DFT results

Pb2OF2 in P42/nmc, gap: HSE06, wavelength: 589, thickness: 500 by r2SCAN with spin-orbit coupling, by independent particles and with the shift to HSE06's gap, at 589 nm -> refractive index n at 589 nm with SOC (below the direct band gap) 2.10, SOC-included birefringence at 589 nm (if the photon energy is less than the direct gap) 0.037
orthorhombic BWO (Bi<sub>2</sub>WO<sub>6</sub>) in Aea2, gap: HSE06, wavelength: 589, thickness: 500 by r2SCAN with spin-orbit coupling, by independent particles and with the shift to HSE06's gap, at 589 nm -> refractive index n at 589 nm with SOC (below the direct band gap) 2.47, SOC-included birefringence at 589 nm (if the photon energy is less than the direct gap) 0.048